First-principles data

rev-vdW-DF2 predicts that the reaction SiH4* → SiH3* + H* on Mo(110) precovered with 6.2 Br per nm² (1.12 nm² cell) (remark: this method missed its lab check on clean surfaces' barriers) has an Ea,app (from the gas-phase reactant) of -1.21 eV.
RPBE//rev-vdW-DF2 gives the reaction Ru(PhEt)(chd)* → Ru(PhEt)* + chd* on Ru(0001) precovered with 5.0 O per nm² (1.59 nm² cell, PhEt: ethylbenzene, chd: 1,3-cyclohexadiene) (remark: DFT didn't follow the whole path) an Ea,app (from the gas-phase reactant) of 4.97 eV.
r2SCAN+rVV10//rev-vdW-DF2 gives the reaction N2H4* → NH2NH* + H* on Rh(111) precovered with 6.0 Cl per nm² (1.01 nm² cell) (remark: the same calculation in rev-vdW-DF2 missed its lab check on clean surfaces' barriers; any barrier to entering the layer is left out; the slab's lower magnetic state isn't used) an Ea,app (from the gas-phase reactant) of -0.72 eV.
RPBE//rev-vdW-DF2 predicts that the reaction Ir(EtCp)(cod)* → Ir(cyclo[C(CHCH3)CHCHCHCH])(cod)* + H* on Ir(111) precovered with 3.7 NH per nm² (1.61 nm² cell, cod: 1,5-cyclooctadiene) (remark: the search may have missed a lower arrangement of the layer; any barrier to entering the layer is left out) has an Ea,app (from the gas-phase reactant) of 1.86 eV.